In2SnTeO8 (Cmmm) by mTASK → average electron effective mass 0.25 m₀